Simulation summary

With BEEF-vdW on rev-vdW-DF2 geometries, we obtain for an ordered monolayer of the thiol C6H6S (R-SH → RS* + ½ H2, R = phenyl) on unmodified molybdenum (110) (coverage 4.09 molecules nm⁻², 2 per surface cell) (remark: this kind of calculation missed its lab check; such changes were mostly too negative) a change in work function on coating of -1.56 eV. With optB88-vdW on rev-vdW-DF2 geometries, we obtain for an ordered monolayer of the carboxylic acid C5H10O2 (R-COOH → RCOO* + H*, R = butyl, H* on a surface anion) on HfO₂(-111) (monoclinic, clean surface) (coverage 2.29 molecules nm⁻², 1 per surface cell) (remark: this kind of calculation missed its lab check; such changes were mostly too negative) a change in work function on coating (the step in the vacuum level, with no band bending) of -1.53 eV. Calculations on an ordered monolayer of the carboxylic acid C12H24O2 (R-COOH → RCOO* + H*, R = undecyl, H* on a surface anion) on bare α-Al2O3(0001) (2.56 molecules per nm², 1 per cell) with optB88-vdW on rev-vdW-DF2 geometries (remark: this kind of calculation missed its lab check; such changes were mostly too negative) yield a change in work function on coating (the step in the vacuum level, with no band bending) of -0.44 eV. Calculations on an ordered monolayer of the alkyne C14H26 (R-C≡CH → RCC* + ½ H2, R = dodecyl) on bare Cu(100) (4.51 molecules per nm², 2 per cell) with optB88-vdW on rev-vdW-DF2 geometries (remark: this kind of calculation missed its lab check; such changes were mostly too negative; noisy by about 0.05 eV) yield a change in work function on coating of -1.71 eV.